Task: estimate the r2SCAN on r2SCAN+rVV10 geometries result for an N atom (in F5H5HfN3W; bonded to W and Hf; accepting an H bond from N) of the adsorbed product of the step Hf-N-H* + WF6 → Hf-N-WF5* + HF (earlier: HfCl4 binds at N-H and loses Cl as HCl, then NH3 replaces the grafted group's Cl with NH2, releasing HCl (three times)) on (0001) surface of β-Si3N4 with NH2 and NH coverages of 6.0 and 6.0 nm⁻² (surface coverage 0.67 nm⁻²) (remark: the product may have lower forms).
Answer: Bader charge on N in the ground state -1.21 e, Bader charge on core-ionised N, counting the hole's positive charge -1.03 e and adsorbate Bader electron gain in the core-hole state (overstates charge transfer) 0.18